[r2SCAN+rVV10] K3Ce3MnS8 (R-3m): site moments (Ce) = 0.44 μB, site moments (Mn) = 4.40 μB